Simulation summary

- MoOCl4 adsorbed on Mo(110) with a precoverage of 10.7 NH nm⁻², 1.12 nm² surface supercell: r²SCAN+rVV10//rev-vdW-DF2 (remark: the same calculation in rev-vdW-DF2 missed its lab check on clean surfaces; the layer rearranges into a higher form than its reference, and a lower one may exist; an adsorbed state may be short-lived; it may split as it lands) adsorption energy difference from the bare surface (positive if weaker) 2.75 eV
- NH2 adsorbed on the Ru(0001) surface at an ethylbenzene precoverage of 1.3 nm⁻², 1.59 nm² cell, PhEt: ethylbenzene: rev-vdW-DF2 (remark: this method missed its lab check on clean surfaces; the clean surface's cell may differ in width) adsorption energy difference from the bare surface (positive if weaker) 0.18 eV